## amorphous InGaZnO₄ generated with a cooling rate of 270 K/ps, O atom (bonded to 2 In and 1 Ga; 3.78 Å from the defect) at an O vacancy holding one H (charge +1; as H on metal; the missing O was bonded to 2 In and 1 Ga; nearest metals Ga at 1.9 Å, In at 2.1 Å, In at 2.5 Å, Ga at 3.5 Å and In at 3.5 Å)
HSE06 on r²SCAN geometries results
remark: such values missed their lab check; a learned potential made the glass; the sign means little, as η is near 1
¹⁷O quadrupole coupling C_Q (eQV_zz/h): 4.82 MHz